{"compound": "vacuum-separated ZrO2 (111) slab containing 6 cation planes and constructed from the non-centrosymmetric orthorhombic structure (space group Pca2_1)", "system": "polar axis c, 1 OH⁻ on the positive face and 1 H⁺ on the negative face, with 1 Sr for Zr and 1 O vacancy per 46 Å² cell, dopants in the outermost cation layer at the negative face", "method": "PBEsol on r²SCAN+rVV10 geometries", "remark": "not checked against measurements; includes a lasting rearrangement of the host", "E_sol vs. SrO (rock salt, consumed) and ZrO2 (monoclinic, released) [eV per Sr]": -1.292}